Calculated properties

IrLa3Se2 (Fddd); r2SCAN+rVV10; mean Bader basin volume (La) 22.6 Å³; mean Bader basin volume (Ir) 33.9 Å³; mean Bader basin volume (Se) 33.5 Å³
Au10BiZn2 (Fmmm); r²SCAN; mean Bader basin volume (Au) 19.4 Å³; mean Bader basin volume (Zn) 11.2 Å³; mean Bader basin volume (Bi) 23.9 Å³